DFT results

VPt$_3$ [P6$_3$/mmc, no. 194] by r²SCAN → magnetisation μ₀M with spins free to rotate 0.00 T, ΔE = E(FM) − E(lowest order, noncollinear included) 20 meV per magnetic atom